DFT results

compound, symmetry, method, effective mass of electrons [m_e]
YScAl2O6, I-42m, DFT-PBE, 1.10